Calculated properties

Formula; Space group; System; Theory; Work function [eV]
Ba2TaO4; I4/mmm; (101) facet, O termination above Ba; r²SCAN; 0.96
SrP15; P-1; (1-10) facet, P termination above 2 P (out of 5 P), 2 P, P, 3 P (out of 5 P) and 3 P; r²SCAN+rVV10; 3.81